[ωB97X-D3(BJ)] transition state of the gas-phase oxidative addition Rh(Me-amd)(CO)2 + SiH4 → RhH(Me-amd)(SiH3)(CO)2, singlet path; Me-amd: N,N'-dimethylacetamidinate: abs(ν_imag) = 164 cm^-1, Hirshfeld group charge Q of the atoms originating from the first reactant = 0.08 e
[r2SCAN] AlN, interstitial O (O_i), charge -2, C3v symmetry, atom: the defect's O, with 3 Al as neighbours: largest principal self-force constant with all other atoms frozen = 27.4 eV/Å², self-force constant along the middle principal axis with the rest of the lattice frozen = 26.7 eV/Å², smallest eigenvalue of the on-site force-constant matrix with all other atoms held fixed = 15.8 eV/Å²
[RPBE on rescaled rev-vdW-DF2 geometries] Ge in place of one Cu atom 1.8 Å below the Cu(100) surface (remark: the same calculation in rev-vdW-DF2 missed its lab check on pure metals): ΔE_sub (Ge from Ge(s), Cu to Cu(s)) = 0.14 eV, solute segregation energy (zero at the corresponding site 5.4 Å deep, negative where this site is more stable) = 0.14 eV
[PBEsol (partly with r2SCAN force constants) + T-matrix and Boltzmann transport] ZnO, Li substituting for Zn (Li_Zn), charge state -1, free-carrier scattering neglected, directionally averaged (remark: the same calculation in r2SCAN missed its lab check on dopants that give free carriers; the defect's scattering is probably a little low): concentration of defects at which the phonon thermal conductivity at 300 K falls by 10% = 4.8e+19 cm^-3, concentration of defects at which the phonon thermal conductivity at 300 K falls by 50% = 6.4e+20 cm^-3
[transition-state theory on rev-vdW-DF2//r2SCAN+rVV10] methylated amorphous SiO2 (a model of SiOCH), with 2.8 Si-CH3 and 1.4 OH per nm², reaction Ru(tmm)(CO)3 → Ru(tmm)(CO)2* + CO (Ru(tmm)(CO)3 = tricarbonyl(trimethylenemethane)ruthenium) at a full inhibitor layer of butanoic acid (bound by nPrCOOH + OH* → C4H7O2* + H2O; 0.7 per nm²), 1.45 nm² cell, gas at 10 Pa (remark: not checked against measurements; one patch of a glass that a learned potential made; the slab may have a lower form; with estimated vibrations): Arrhenius activation energy for desorption of the gaseous product at 250 °C = 0.14 eV, 250 °C desorption rate constant of the gaseous product, as log10(k/s⁻¹) = 12.7
[r2SCAN] amorphous In-Ga-Zn-O (In:Ga:Zn = 1:1:4), O atom (bonded to 1 Ga and 3 Zn; 3.08 Å from the defect) at an O vacancy holding one H (charge +1; as H on metal; the missing O was bonded to 1 Ga and 2 Zn; nearest metals Ga at 1.7 Å, Zn at 1.9 Å, Zn at 2.9 Å, Ga at 3.4 Å and Zn at 3.4 Å) (remark: not checked against measurements; a learned potential made the glass; without the cell's charged background, about 0.2 eV higher per unit of positive charge; with the core hole its sign may differ): initial-state contribution to the O 1s binding energy shift from the average over O atoms in the defect-free film = 0.41 eV, ΔEB(O 1s, initial state) with respect to the same site in the defect-free cell = 0.14 eV
[RPBE//rev-vdW-DF2] elementary step BO* → B* + O* on the Si-terminated (011) facet of PtSi (indexed in the cell with b < a < c) (remark: not checked against measurements; the surface itself rearranges): ΔrE for separately adsorbed species = 1.58 eV
[HSE06] monoclinic ZrO2 (P21/c), Cl on O's site next to interstitial O, in its lowest form at each charge (remark: the supercell may bias an open shell's anisotropy; not checked against measurements): ε(-1/-2) − E_VBM at ΔV/V = -1.5% (hydrostatic) = 5.187 eV, ε(-1/-2) − E_VBM at ΔV/V = +1.5% (hydrostatic) = 5.114 eV, defect level E(-1/-2) − Ev, (001) biaxial strain of -2% = 5.278 eV, defect level E(-1/-2) − Ev, (001) biaxial strain of +2% = 5.069 eV, defect level E(-1/-2) − Ev, uniaxially stressed along [100] to -1% strain = 5.185 eV, defect level E(-1/-2) − Ev, uniaxially stressed along [100] to +1% strain = 5.104 eV
[binary-encounter-Bethe (BEB) theory on Hartree-Fock orbitals with an ωB97M-V threshold] gaseous CoOF2, name: difluorooxocobalt (remark: not checked against measurements; its ionization threshold is unsure; Hartree-Fock's electronic state may differ from DFT's): total ionization cross section at an incident electron energy of 15 eV = 0.0559 Å², total ionization cross section at an incident electron energy of 20 eV = 0.579 Å², total ionization cross section at an incident electron energy of 30 eV = 2.19 Å², total ionization cross section at an incident electron energy of 50 eV = 4.11 Å², total ionization cross section at an incident electron energy of 70 eV = 5.00 Å², total ionization cross section at an incident electron energy of 100 eV = 5.50 Å²
[r2SCAN+rVV10] amorphous HfO2 with 6.7 OH per nm², surface O atom (bonded to 2 Hf, and to Al of the adsorbate; 1.0 Å below the adsorbate-free surface's top heavy atom) beside the adsorbed product of the step O-H* + AlEt3 → O-AlEt2* + C2H6, coverage 0.84 per nm² (remark: one small patch, and a learned potential made the glass; the product may have lower forms): shortest O-Hf bond distance = 2.04 Å, maximum O–Hf bond length = 2.14 Å, O–Al bond length to the adsorbate = 1.82 Å
[ωB97M-V/C-PCM//B3LYP-D4] Ge-Ge bond cleavage in GeH2F-GeH3 (a cluster model of germanium) by HF2⁻ in aqueous solution, 3 additional explicit water molecules, 1 M etchant, direct pathway without an adduct, not the lowest path found (remark: this method missed its lab check; ωB97M-V's barriers for Ge and SiGe are far above those from measured etch rates): Gibbs free energy barrier at 25 °C (largest rise from the reactants or any preceding minimum) = 128.8 kJ/mol
[HSE06 on r2SCAN geometries] non-crystalline InGaZnO4, O atom (bonded to 1 Ga and 3 Zn; 1.80 Å from the defect) at interstitial H (charge -1; as a hydroxyl; nearest metals Zn at 2.3 Å, Ga at 2.4 Å, Zn at 2.6 Å, Ga at 2.7 Å and Zn at 2.7 Å) (remark: such values missed their lab check; a learned potential made the glass; the structure isn't a minimum in HSE06; it may ionize in a larger cell; metals trap two of the electrons, and in HSE06 such forms are almost never as stable as charge +1; includes a lasting rearrangement of the glass): nuclear quadrupole coupling constant C_Q of ¹⁷O = -1.58 MHz
[LAK on r2SCAN geometries] amorphous In-Ga-Zn-O (In:Ga:Zn = 2:3:1), In atom (neighbours O at 2.16, 2.18, 2.20, 2.24, 2.30 and 2.32 Å; nearest metal Ga at 3.12 Å; 2.5 Å from the defect) at an O vacancy (charge +1; the missing O was bonded to 3 In; nearest metals In at 2.0 Å, In at 2.1 Å, In at 2.5 Å, Zn at 3.4 Å and Ga at 3.5 Å) (remark: a learned potential made the glass; this form is never the stable one in HSE06): atomic s spin population ρs in the PAW sphere = 0.002 electrons, on-site p spin magnetisation within the PAW radius = 0.001 electrons, nd↑ − nd↓ in the atom's PAW sphere = 0.001 electrons
[B2GP-PLYP-D3(BJ)//ωB97X-D3(BJ)] gaseous LaOCl, name: chlorooxolanthanum (remark: not checked against measurements): vertical IE = 9.31 eV, ionization energy (adiabatic) = 9.02 eV, vertical first electron affinity = 0.97 eV, EA_ad = 1.00 eV, first VDE of the corresponding monoanion = 1.08 eV
[optB88-vdW//rev-vdW-DF2] the reaction Rh(acac)3* → Rh(CH3C(O)CHC(CH2)O)(acac)2* + H* on Si-terminated MnP-type RhSi(011) (axes b < a < c), acac: acetylacetonate (remark: this method puts whole depositions too far uphill): ΔrE for separately adsorbed species = -2.23 eV
[r2SCAN+rVV10] rutile-type TiO2, (110) film at +3% biaxial strain, space group Ima2 (remark: not checked against measurements): avg. bond distance for Ti = 1.955 Å, shortest Ti bond length = 1.805 Å, ECoN(Ti) = 5.5, greatest distance of any Ti atom from its ideal site = 0.21 Å, greatest distance of any O atom from its ideal site = 0.05 Å
[transition-state theory on HSE06-D3(BJ)//r2SCAN+rVV10] Cl-covered Si(111), reaction H(g) + Cl* → HCl(g) (abstraction by a radical) at a surface Si atom, 1.15 nm² cell (remark: r2SCAN+rVV10 missed its lab check on barriers): log10 r (r in s⁻¹ per free site), from the gas phase at 1 Torr and 400 °C = 3.5, log10 r (r in s⁻¹ per free site), from the gas phase at 1 Torr and 600 °C = 4.2, log10 r (r in s⁻¹ per free site), from the gas phase at 1 Torr and 800 °C = 4.6, log10 r (r in s⁻¹ per free site), from the gas phase at 1 Torr and 1000 °C = 4.8
[r2SCAN] α-Al2O3, Ru substituting for Al (Ru_Al), spin-polarized, total moment 1 μB at charge state -4 and 0 μB at charge state -5 (remark: one charge is never the lowest (negative U); an unsure charge correction): generalised configuration coordinate offset ΔQ between the -4 and -5 charge states = 1.86 amu^½ Å, largest single-atom relaxation between charge states -4 and -5 = 0.22 Å
[DD-r2SCAN] sinoite (Si2N2O), oxygen divacancy (V_O–V_O), most stable configuration of each charge state (remark: not checked against measurements): minimum principal component of the elastic dipole tensor, charge state +2, Fermi level at the valence band maximum (positive for expansion) = -24.7 eV, middle of the three eigenvalues of the elastic dipole P, charge state q = +2, Fermi level pinned at the VBM, P > 0 for expansion = -1.7 eV, maximum principal elastic dipole, charge +2, EF − E_VBM = 0 (positive for expansion) = 2.0 eV
[TASK] Se vacancy near the interface of amorphous HfO2 on monolayer WSe2, interface 2, 1.6 Å into the single-layer WSe2, bonded to 3 W (remark: one site in one model; the same calculation in HSE06 missed its lab check): effective correlation energy U (negative for negative-U behavior), charge state -1 = 0.58 eV
[PBE0-D3(BJ)//ωB97X-D3(BJ)] the gas-phase dissociative electron attachment e⁻ + ZrCl4(thf) → ZrCl4⁻ + THF, thf: tetrahydrofuran (remark: not checked against measurements): thermochemical threshold at 0 K = -0.70 eV
[ωB97M-V//ωB97X-D3(BJ)] Cl⁻ + CHI⁺ ion-pair channel of gas-phase CHClI under electron impact (remark: not checked against measurements): thermochemical threshold at 0 K = 8.78 eV
[r2SCAN] O at the [1-210](10-11) STGB in hcp Ti (tilt axis [1-210], boundary plane (10-11)), one segregated atom for every 0.78 nm² of boundary (remark: only its sign was checked against measurements; the host has moments that may be an artifact): Rice-Wang ΔW_sep per solute, most favorable free-surface site on either side of the fracture (< 0 embrittling) = -0.11 eV, Δ(2γ_int), solute at its most stable site on either fracture surface = -0.02 J/m^2
[r2SCAN+rVV10] Si27C18O45H54 model of organosilicate glass (SiCOH) with a methyl-to-silicon ratio of 2:3, reaction Si-O + HCl → Si-Cl + H-O of one molecule with one Si-O bond, one site picked for a low-lying TS, d(Si–O) = 1.65 Å, ∠Si–O–Si = 127°, attacked Si bound to 3 O + 1 C, leaving O to 2 Si (remark: this method missed its lab check on reaction energies; the glass is a bond-switching model): ΔrE relative to the infinitely separated molecule and glass, negative if exoergic = -0.01 eV